Simulation summary

- dissociation of adsorbed CH₃CH₂OH into adsorbed CH₃CH₂O and H on Mo(110) at an EtCp precoverage of 2.3 nm⁻², A = 1.75 nm²: optB88-vdW//rev-vdW-DF2 (remark: not checked against measurements) reaction energy for separately adsorbed reactants and products -1.82 eV
- reaction ScCp3* → ScCp2* + (Cp)* on Al/Sc-terminated Al3Sc(111) precovered with 15.3 Al per nm², A = 2.03 nm²: optB88-vdW//rev-vdW-DF2 (remark: the same calculation in rev-vdW-DF2 missed its lab check on clean surfaces' barriers; the surface itself rearranges; the layer rearranges into a higher form than its reference, and a lower one may exist; only an estimate, as no saddle converged) transition-state energy relative to the adsorbed reactant 0.60 eV, transition-state energy referenced to the vapor-phase reactant -0.73 eV
- rs-Zn₀.₆₇Mg₀.₃₃O with 4.17% Ce and 4.17% charge-compensating vacancies on the cation sites, unstressed, disorder represented by a single Zn₂₈Mg₁₆Ce₂O₄₈ quasirandom cell: LDA (remark: not checked against measurements) cell parameter a 4.236 Å
- amorphous In-Zn oxide (In:Zn = 2:1), O atom (bonded to 2 In and 2 Zn; 3.63 Å from the defect) at interstitial H (charge +1; as a hydroxyl; nearest metals Zn at 2.5 Å, In at 2.6 Å, In at 2.7 Å, In at 3.1 Å and Zn at 3.1 Å): r2SCAN (remark: not checked against measurements; a learned potential made the glass; includes a lasting rearrangement of the glass; without the cell's charged background, about 0.2 eV higher per unit of positive charge; with the core hole its sign may differ) ΔE_B(O 1s, initial state) with respect to the pristine-film O average 0.05 eV, ΔE_B(O 1s, initial state) with respect to the same site in the defect-free cell -0.16 eV
- single Re adatom on hydroxylated monoclinic HfO2(-111), with 2.3 terminal OH and 2.3 bridging OH per nm², with any surface reaction taken into account: HSE06+D3(BJ)//r2SCAN+rVV10 (remark: the same calculation in r2SCAN+rVV10 missed its lab check; may include a change of the surface itself; it reacts with the surface, and a lower structure may well be missing) binding energy relative to the free atom (positive = bound) 1.54 eV
- SiMe2(NMe2)2 adsorbed on bare hexagonal La2O3(0001), coverage 0.83 per nm², intact: r2SCAN+rVV10 slab deformation energy 0.95 eV, adsorbate contribution to the deformation energy 4.00 eV, ΔE_int of the deformed adsorbate and slab -6.09 eV, dispersion component of the adsorption energy from the nonlocal correlation functional -0.78 eV
- tetragonal (P4mm) BaTiO₃(001) sandwiched between short-circuited Fe(001) electrodes, 16 cation planes thick, ending in TiO2 below and BaO above, bcc Fe strained to fit the film, abrupt single-domain model, polarized away from the top interface, planes counted from the interface that the polarization points away from: r2SCAN+rVV10 (remark: not checked against measurements) mean net Bader charge on the cations of cation layer 13 1.56 e, mean net Bader charge on the cations of cation layer 14 2.28 e, mean net Bader charge on the cations of cation layer 15 1.57 e, mean net Bader charge on the cations of cation layer 16 1.94 e
- cyclo[C(O)CCHCHCHCCHCH](ads) → CHCHCCHCHCHCCO(ads) on Rh(100): harmonic transition-state theory on optB88-vdW//rev-vdW-DF2 (remark: the same calculation in rev-vdW-DF2 missed its lab check on barriers) log10 of the forward rate constant in s⁻¹ at 200 °C 4.6, log10 of the forward rate constant in s⁻¹ at 300 °C 6.2, log10 of the forward rate constant in s⁻¹ at 400 °C 7.3, base-10 logarithm of the reverse reaction rate constant in s⁻¹ at 300 °C -4.5
- conversion of [TiO(OH)₄]²⁻ and C₉H₇NO to [TiO(C₉H₆NO)(OH)₃]²⁻ and H₂O in the aqueous phase, ligand, in any protonation state: 8-hydroxyquinolinate: ωB97M-V/C-PCM//B3LYP-D4 with no outer waters (remark: not checked against measurements, and ωB97M-V/SMD's mean absolute error on binding constants is 9.3 log units) log K at 25 °C 5.1
- amorphous HfO₂/amorphous InGaZn₄O₇ heterostructure, Zn atom (bonded to 4 O at 1.86 to 2.18 Å; 2.7 Å from the defect's centre; 2.6 Å into the amorphous InGaZn4O7 from the interface) at an O vacancy (charge +2; 2.7 Å into the amorphous InGaZn4O7 from the interface) in a stack: HSE06 ΔSCF (remark: atoms' shifts narrowly missed their lab check; one small model of the interface; includes a wider rearrangement of the stack) Zn 2p core-electron binding energy shift (ΔCEBE), zeroed at the interior average of the amorphous InGaZn₄O₇ film without the defect 0.41 eV
- bare RuAl(110), ordered monolayer of the phosphonic acid C6H2F5O3P (R-PO(OH)2 → RPO3H* + ½ H2, R = pentafluorophenyl), 3.19 molecules per nm², 2 per cell: rev-vdW-DF2 (remark: not checked against measurements; r2SCAN+rVV10's magnetism here may be an artefact) reaction energy per molecule relative to the uncoated surface and gas-phase molecules (negative = favorable) -2.30 eV, monolayer formation energy per unit area from the uncoated surface and the gas (negative if favourable) -7.3 eV/nm², work function Φ of the uncoated substrate 4.96 eV
- polar orthorhombic (Pca21) HfO2 with Sc on 12.5% of the cation sites and compensating vacancies on 3.12% of the O sites, (111) film at -2% biaxial strain, one quasi-random Hf28Sc4O62 cell, uniform polarization reversal with oxygen crossing the cation planes, through Pbcm: LDA (remark: not checked against measurements; includes an atom's hop to another site) activation barrier for ferroelectric switching 158.9 meV per formula unit, end-point energy difference of the switching path (final minus initial) at fixed dopant arrangement 6.3 meV per formula unit, ½ΔP on switching, c-axis component 72.7 μC/cm²
- columbium (Im3̄m, No. 229), isolated 1.82 nm thick (111) slab, 19-atomic-layer-thick film: PBEsol on rescaled r2SCAN geometries (remark: functionals differ widely on its moments) Fermi-level DOS per atom 1.37 states/(eV atom)
- 1L AgSbP₂Se₆ (CuInP₂S₆ prototype), relaxed from a polar start, dipole down: HSE06 on r2SCAN+rVV10 geometries (remark: not checked against measurements; it has no polar well) vacuum-to-vacuum electrostatic potential step (top minus bottom) -0.002 V
- alpha-quartz SiO2 (P3221), B on Si's site next to interstitial Cu, net spin 1 μB at charge +1 and 0 μB at charge 0: HSE06 ε(+1/0) − E_v 2.74 eV, E_c − ε(+1/0) 5.08 eV
- non-crystalline In-Ga oxide of metal composition In:Ga = 2:1, Ga atom (bonded to 5 O; 3.93 Å from the defect) at an O vacancy (charge 0; the missing O was bonded to 4 In; nearest metals In at 1.8 Å, In at 2.1 Å, In at 2.3 Å, In at 2.7 Å and Ga at 3.7 Å): LAK on r2SCAN geometries (remark: such values missed their lab check; a learned potential made the glass; the sign means little, as η is near 1) ⁷¹Ga quadrupolar coupling constant C_Q 12.3 MHz